First-principles data

DFT (LDA) run on tetragonal SrIr2Si2 in I4/mmm, neutral V_Si, 45-atom cell finished: density of states N(E) averaged over approximately E_F ± 0.4 eV = 0.334 states/eV per atom